Compound, Case, Theory, Remark, Fermi level above the amorphous In3GaZn2O8 VBM at which charge states +2 and +1 have equal formation energy [eV]
interstitial O near the a-HfO2/a-In3GaZn2O8 interface, "4.3 Å from interface 2 in the amorphous In3GaZn2O8 layer, with 2 In and 2 Zn nearest neighbors at charge +2 versus 3 In and 1 Zn at charge -2", HISS, one site in one model; the defect moves or rebonds away from this site; its depth differs with its charge; the same calculation in HSE06 missed its lab check, 1.00